DFT results

V4ZnAlC2 (P-6m2), on the lattice of V4AuAlC2 by DFT (PBEsol) -> DOS within ~0.2 eV of E_F 0.570 states/eV per atom